Task: estimate the DFT-PBEsol result for the (10-10) surface of NiPt in R-3m (6.2 Å thick film).
Answer: net spin moment 0.56 μ_B/atom